Computed values

GLLB-SC predicts that trigonal ordered In0.5Ga0.5S0.5Se0.5 in P3m1 (+1.5% biaxial strain in the (0001) plane) has a mean electron effective mass of 0.14 m_e.
GFN1-xTB (tight binding) predicts that HfTi3O8 in P2/m (-1.5% biaxial strain in the (001) plane) has a mean electron effective mass of 1.41 m_e.
GGA-PBE predicts that monoclinic Ge1 O6 Si2 in C2 (+2.25% biaxial strain in the (001) plane, other dimensions held) has a mean electron effective mass of 0.54 m_e.
PBEsol+D3(BJ) predicts that monoclinic C1 O8 Si1 Sn2 in C2 (+1% biaxial strain in the (100) plane) has a mean electron effective mass of 0.64 m_e.
PBE+D3(BJ) predicts that orthorhombic Bi1 Cl2 Cu1 S1 in Cmcm (-1% uniaxial strain along [100]) has a mean electron effective mass of 0.44 m_e.
GGA-PBEsol gives Si2COS in Cc (-0.8% uniaxial strain along [010]) (remark: doubtful) a mean electron effective mass of 0.63 m_e.
RPBE gives monoclinic ordered Ta1.5Nb0.5O5 in Cm (+1.5% biaxial strain in the (100) plane, other dimensions held) (remark: doubtful) a mean electron effective mass of 0.45 m_e.
r²SCAN gives trigonal ordered Sc0.5In0.5N in P3m1 a mean electron effective mass of 0.22 m_e.
GGA-PBEsol gives rhombohedral ordered Sc0.4In0.4Ga0.2N in R3m (+0.5% biaxial strain in the (0001) plane) a mean electron effective mass of 0.35 m_e.
r2SCAN+rVV10 predicts that rhombohedral ordered Sc0.625Al0.375N in R-3m has a mean electron effective mass of 0.36 m_e.
GGA-PBE gives Pb5SnS3Se3 in Cm (remark: doubtful) a mean electron effective mass of 0.15 m_e.
GGA-PBEsol gives orthorhombic BaPbO3 (-0.5% uniaxial strain along [100]) (remark: doubtful: the gap is so narrow that the bands may be inverted) a mean electron effective mass of 0.56 m_e.
TPSS predicts that monoclinic ordered Sn0.25Ge0.25Si0.5O2 in Pm has a mean electron effective mass of 0.33 m_e.
rev-vdW-DF2 predicts that orthorhombic Cu1 Ga1 O4 Si1 in I212121 (at 3 GPa) has a mean electron effective mass of 0.59 m_e.
optB88-vdW gives trigonal Hf1 Se4 Sn1 in P-3m1 a mean electron effective mass of 0.39 m_e.
r²SCAN predicts that Sr3HfSn2O9 in P4/mmm has a mean electron effective mass of 0.30 m_e.
PBE+D3(BJ) gives MgAl2SiO6 in P-3m1 (+1.5% biaxial strain in the (0001) plane) a mean electron effective mass of 0.46 m_e.
GLLB-SC predicts that Sn3Si3N8 in P-6 has a mean electron effective mass of 0.31 m_e.
DFT-LDA predicts that Na2Mn2AsSb in P4mm (remark: doubtful: the gap is so narrow that the bands may be inverted) has a mean electron effective mass of 1.95 m_e.
PBE+D3(BJ) predicts that WMoS3Se in P3m1 (+2% biaxial strain in the (0001) plane) (remark: doubtful) has a mean electron effective mass of 0.61 m_e.
DFT-LDA predicts that Na2CdSe2 in Ibam has a mean electron effective mass of 0.16 m_e.
RPBE gives anti-Ruddlesden-Popper Ca4Sb2O in I4/mmm a mean electron effective mass of 0.23 m_e.
LAK gives tetragonal ordered W0.75Mo0.25O3 in P4/mmm (remark: doubtful) a mean electron effective mass of 0.26 m_e.
SCAN predicts that InAlS3 in Cm (remark: doubtful) has a mean electron effective mass of 0.52 m_e.